Simulation summary

Within r²SCAN-L, Al$_{5}$Sb$_{3}$Se$_{3}$ in Pmm2 is found to have an energy of formation of -0.54 eV per atom.
Within revTPSS, Pd$_{2}$In$_{3}$ in P-3m1 (under uniaxial strain of -2% in the [11-20] direction) is found to have a density of states within about 0.2 eV of the Fermi level of 0.294 states/eV per atom.
AgIrS$_{2}$ in P-3m1 was studied in HSE06, where its mean electron mass equals 0.29 electron masses.
Li5AgH4At2 in C222 was studied in HSE06, where its energy of formation equals -0.56 eV per atom.
Within PBEsol, molybdenum dinitride (MoN$_{2}$) in P-6m2 (-3% (0001) biaxial strain) is found to have an energy relative to the unstrained cell of 37.47 meV/atom and a mean in-plane stress, positive in tension of -22.17 GPa.
Within PBEsol, CaSbNO2 in Ima2 is found to have a volume of 12.5 Å³ per atom.
RbCa$_{2}$TaO$_{5}$ in Immm was studied in PBEsol, where its volume equals 14.4 Å³ per atom.
TeSe$_{3}$O$_{12}$ in P2 (under +1.5% shear between [001] and [010]) was studied in BLYP, where its theoretical band gap equals 1.14 eV.
Within SevenNet-l3i5 (machine-learned potential), HfMoGe in Pnma (+1.5% (100) biaxial strain) is found to have a volume of 17.5 Å³ per atom.
SrMn$_{2}$Bi$_{2}$ in P-3m1 (in the CaMn$_{2}$Bi$_{2}$ lattice) was studied in r²SCAN, where its lowest optical phonon at the zone centre (negative if imaginary) equals 50.47 cm⁻¹.
Within r²SCAN, MgAg$_{2}$SiS$_{4}$ in P-42m is found to have a hole mass (harmonic mean over directions) of 1.130 m_e, a shear modulus (Hill average) of 18.75 GPa, a Young's modulus (Hill average) of 51.24 GPa, an elastic constant C11 of 80.57 GPa and an elastic constant C12 of 57.22 GPa.
SrCa$_{3}$Cu$_{2}$ in P4mm was studied in PET-MAD-S 1.6 (machine-learned potential), where its elastic constant C44 equals 13.11 GPa, its Poisson's ratio (Hill average) equals 0.246, its longitudinal speed of sound in a polycrystal equals 3.970 km/s, its transverse speed of sound in a polycrystal equals 2.304 km/s and its elastic Debye temperature equals 245.2 K.
Mg$_{2}$HfTiO$_{6}$ in R3 was studied in SevenNet-l3i5 (machine-learned potential), where its bulk modulus equals 162 GPa.
Within LDA, CdIn$_{2}$Te$_{2}$Se$_{2}$ in C2 (remark: without LO-TO splitting) is found to have a top optical phonon of 203 cm⁻¹.
LaAuSe$_{2}$ in C2/m (in the LaAuS$_{2}$ lattice) was studied in PBEsol (remark: without LO-TO splitting), where its top optical phonon equals 290 cm⁻¹.
Within r²SCAN+SOC, CsZn4Bi3 in P4/mmm is found to have a density of states within about 0.2 eV of the Fermi level of 0.094 states/eV per atom.
Within PBEsol, In$_{2}$Ga$_{2}$Al$_{3}$As$_{7}$ in R3m (remark: doubtful: the gap is so narrow that the bands may be inverted) is found to have a hole mass (harmonic mean over directions) of 0.105 m_e.
Within HSE06, Hg$_{2}$TeSe in P-4m2 is found to have an energy of mixing from HgTe and HgSe in the F-43m structure of 12.13 meV/atom.
K$_{2}$Zn$_{2}$AsSb in P-6m2 was studied in WC, where its theoretical band gap equals 0.00 eV.
Within LDA, BeHgCdTe$_{3}$ in Imm2 is found to have a theoretical band gap of 0.43 eV.
Within MGGAC, K$_{3}$WO$_{3}$F$_{3}$ in R3 is found to have a mean electron mass of 3.06 electron masses.
Within HSE06, TiMoSi2C4 in P3m1 is found to have a volume of 11.6 Å³ per atom.
Within PBEsol, Ba$_{2}$SrW$_{2}$O$_{9}$ in R-3m (under +2.25% shear between [1-100] and [0001]) (remark: without LO-TO splitting) is found to have a top optical phonon of 872 cm⁻¹.
MgAlIn2 in I-4m2 (-3% biaxial strain in the (001) plane) was studied in PBEsol, where its volume equals 21.5 Å³ per atom.